First-principles data

Within CCSD(T)//ωB97X-D3(BJ), the gas-phase ion-pair formation e⁻ + BBr3(NCMe) → BBr2(NCMe)⁺ + Br⁻ + e⁻ (NCMe: acetonitrile) (remark: not checked against measurements) is found to have a thermochemical threshold at 0 K of 6.06 eV.